Simulation summary

* aqueous cleavage of the Sn-O bond of Sn(CH3)(OH)2-OSn(OH)2CH3 (a cluster model of a tin-oxo resist) by HF2⁻ with NH4⁺, 3 further explicit waters, etchant at 1 mol/L, its parts already together, a path on which the metal first binds the new group: LC-ωPBE-D3(BJ)/SMD//B3LYP-D4 (remark: this method missed its lab check; the metal has fewer neighbors than in many solids, so may react far more easily than its film; the metal may hold too few waters; ωB97M-V's barriers on metals are below measured ones; forms with a further bridge, which can be much lower, were left out) overall free-energy barrier ΔG‡ (25 °C, largest climb from the reactants or any earlier minimum) 33.3 kJ mol⁻¹, common logarithm of the transition-state theory (TST) rate per bond per second with 1 molar pre-associated etchant at 25 °C 7.0
* solid LaF3 in P-3c1, etch reaction LaF3(s) + 3 CF3COOH(g) → La(CF3COO)3(g) + 3 HF(g): RPBE//r2SCAN+rVV10 (remark: only r2SCAN+rVV10 has a lab check's verdict) energy of the overall reaction per atom removed 2.51 eV
* hexagonal GaN, Au_Ga, charge 0, spin 1, about Cs symmetry, nucleus: Ga with 4 N at 1.93 to 1.95 Å, 3.32 Å from the atom with the most spin, mean of 2 alike: hybrid DFT (HSE06) (remark: the ground state is unsure; the sign means little, as η is near 1) ⁶⁹Ga quadrupolar coupling constant CQ 5.43 MHz, η 0.96
* MgO (100) surface, no adsorbates, reaction Mg* + 2 HCl(g) + 2 THF(g) → Mg vacancy holding 2 H + MgCl2(THF)2(g) at a top Mg atom (originally bonded to 5 O), 1.41 nm² cell: RPBE//r2SCAN+rVV10 (remark: not checked against measurements) energy of the overall reaction per atom removed -0.77 eV
* polar orthorhombic (Pca21) HfO2 with Mg on 6.25% of the cation sites and compensating vacancies on 3.12% of the O sites, clamped to the polar phase's (001) plane at -2% biaxial strain, in its own lowest orientation, one quasi-random Hf30Mg2O62 cell: r2SCAN+rVV10 average volume per cation 32.86 Å3, mean in-plane stress (tensile positive) -2.3 GPa
* bond-breaking step that turns adsorbed CH3CH2CH2 into adsorbed CH3CH2CH plus hydrogen adatom on Si/Ti-terminated Ti5Si3(0001): r2SCAN+rVV10//rev-vdW-DF2 (remark: the same calculation in rev-vdW-DF2 missed its lab check; run without spin, with rev-vdW-DF2's change with spin added; the program warned about an electronic state; the barrier may be too low, as DFT didn't follow the whole path) Ea from the adsorbed reactant 1.06 eV
* the reaction H2* → 2 H* on Al/Rh-terminated RhAl(110) precovered with 8.9 CH3 per nm², 1.01 nm² cell: rev-vdW-DF2 (remark: this method missed its lab check on clean surfaces' barriers; getting through the layer probably has a higher barrier; it binds differently on the clean surface) ΔETS relative to the clean surface (gas-phase reference for both) 0.71 eV
* metal-ferroelectric-metal stack of (111)-oriented Pca2_1 HfO2 and Ag(111) electrodes at zero bias, 6 cation planes thick, fcc Ag strained to fit the film, abrupt single-domain model, polarization counted from cubic fluorite, at the interface that the polarization points away from: r2SCAN+rVV10 (remark: not checked against measurements; the electrode is strained by up to 7.0%; an electrode reconstructed) distance between the film's outermost cation plane and the first electrode plane 3.50 Å, corrugation of the electrode plane nearest the film 1.79 Å, areal Bader charge density of the nearer half of the electrode 1.04 e/nm², average Bader charge of the film's outermost O atoms -1.29 e, greatest out-of-plane protrusion of the film's O atoms past its interfacial cation layer 1.17 Å
* bare m-HfO2(-111) surface with HBr added (6.9 per nm²), recoil ejection of HBr from the surface, kick along the outward normal to the group HBr as a whole, which has no covalent bonds to the surface and whose Br is outermost, 1.31 nm² cell at 0 K, one trajectory after a recoil of 0.3131 eV: r2SCAN molecular dynamics E_kin,⊥(HBr) at t = 61.3 fs 0.25 eV, E_kin,⊥(HBr) at t = 131.8 fs 0.17 eV, E_kin,⊥(HBr) at t = 220.3 fs 0.11 eV
* amorphous Al2O3 on amorphous InGaZn4O7, O atom (bonded to 2 Al at 1.75 to 1.84 Å and 2 Zn at 2.01 to 2.12 Å; 0.1 Å into the amorphous Al2O3 from the interface) in a stack: PBEsol ΔSCF on HSE06 geometries (remark: atoms' shifts narrowly missed their lab check; one small model of the interface) O 1s XPS peak shift towards higher binding energy from the average position inside the amorphous Al2O3 -0.10 eV, initial-state (IS) term of the O 1s core-level shift (CLS) with the mean line inside the amorphous Al2O3 taken as zero 0.34 eV, ΔBE(O 1s) from final-state screening (vs. a-Al2O3 interior average) -0.44 eV
* Nb interstitial in a-Zr41Si11N48, relaxed from the largest voids, mean over sites: RPBE on r2SCAN geometries (remark: the same calculation in r2SCAN missed its lab check; a learned potential made the glass; an estimate, as the glass settled further at some sites; some hops end in hardly any well; the glass settled further at some sites; single hops understate the barrier to diffusion) solution energy at the transition state of the lowest-barrier hop (bulk Nb reference) 1.57 eV
* splitting of Al(CH2CHCH2)(C2H5)* into Al(CH2CHCH2)* and C2H5* on the Ni2Al3(10-11) surface with aluminum as the outermost layer: rev-vdW-DF2 (remark: this method puts whole depositions too far uphill) energy change of the surface reaction, each species adsorbed on its own -0.16 eV